Calculated properties

Compound; Symmetry; System; Functional; Remark; Specific surface energy [J/m²]
MnNi2; No. 141; (001) surface, 5.4 Å thick film; DFT-r2SCAN; doubtful: it includes the strain energy of another functional's geometry; 2.1
K3NiO2; No. 136; (100) surface, 9.0 Å thick film; DFT-PBEsol; -; 0.5
Al5Si; P-62m; (10-10) surface, 16.9 Å film; r2SCAN+rVV10; doubtful: it includes the strain energy of another functional's geometry; 1.2
BeGeN2; No. 33; (100) surface, 10.3 Å thick film; DFT-HSE06; -; 2.2
Mg2Zn3S5; I-4m2; (100) surface, 7.7 Å film; r2SCAN+D3(BJ); -; 0.7
La4RuIr; No. 65; (100) surface, 9.4 Å thick film; DFT-r2SCAN; -; 0.7
Fe2HfF8; No. 121; (110) surface, 10.4 Å thick film; PET-OMat-S (machine-learned potential); -; 0.8
Ga3AlN2P2; No. 160; (11-20) surface, 7.0 Å thick film; DFT (LDA); doubtful: it includes the strain energy of another functional's geometry; 0.7
TiNb3Ga2; Cmmm; (100) surface, 10.7 Å film; DFT-r2SCAN; doubtful: it includes the strain energy of another functional's geometry; 2.2
SrOs2O6; No. 162; (10-11) surface, 10.2 Å thick film; DFT-r2SCAN; -; 0.8
La2Pd6Al; P-3m1; (10-10) surface, 9.9 Å film; DFT-HSE06; doubtful: it includes the strain energy of another functional's geometry; 1.3
RhNi3Si2; No. 26; (010) surface, 6.9 Å thick film; HISS; doubtful: it includes the strain energy of another functional's geometry; 2.4